Simulation summary

YI4 [C2/m] by r2SCAN+rVV10 → field gradient Vzz (Y) 0.36 ×10²¹ V/m², field gradient's asymmetry (Y) 0.91
Nb6GeSb [Pm-3] by r²SCAN → interband ε2 (3 eV) 21, interband ε2 (5 eV) 9.6
C17H21BrO [P2_1] by r2SCAN+rVV10 shifted to the HSE06 gap → refractive index at 589 nm (at 29° from a) 1.64, refractive index at 589 nm (along b) 1.73, refractive index at 589 nm (at 30° from c) 1.83
AuSnF6 [P-1] by r2SCAN+rVV10 → hole density of states mass 12 m_e, effective density of valence states at 300 K 1.1e+21 per cm³, distance to the next valence band of its spin 0.26 eV
Sr2MgSnO5 [Cmc2_1] by r2SCAN shifted to the HSE06 gap → refractive index at long wavelengths 1.86, electronic permittivity 3.45, refractive index at 589 nm 1.89, birefringence at long wavelengths 0.063, birefringence at 589 nm 0.066, Abbe number 35
Ba3Pd2O7 [I4/mmm] by r²SCAN → mean Bader charge (Ba) 1.57 e, mean Bader charge (Pd) 1.44 e, mean Bader charge (O) -1.08 e
VAl13 [C2/m] by r²SCAN → electrons per atom (filled shells, V 3d) 4.3, band centre from the Fermi level (filled shells, V 3d) -1.89 eV, electrons per atom (filled shells, Al 3p) 2.1, band centre from the Fermi level (filled shells, Al 3p) -4.34 eV
Ra3Ir2H12 [P-3m1] by r²SCAN → electron mass (in the ab plane) 1.1 m_e, electron mass (along c) 0.89 m_e
Ga2CrTe4 [P-3m1] by r2SCAN+rVV10 → resistivity times mean free path along worst axis 57.0 ×10⁻¹⁶ Ω m², spin polarisation of current 11 %
C4H6O2N2 [P2_1/c] by r2SCAN+rVV10 → mean Bader charge (C) 0.94 e, mean Bader charge (H) 0.24 e, mean Bader charge (O) -1.26 e, mean Bader charge (N) -1.34 e
LaZnSn [P-6m2] by r²SCAN → mean Bader charge (La) 1.45 e, mean Bader charge (Zn) -0.40 e, mean Bader charge (Sn) -1.06 e
B2 TiOs [Pm-3m] by r²SCAN → interband ε2 (0.5 eV) 3.5, interband ε2 (0.75 eV) 0.91, interband ε2 (1 eV) 4.0, interband ε2 (1.25 eV) 8.3, interband ε2 (1.5 eV) 14, interband ε2 (2 eV) 28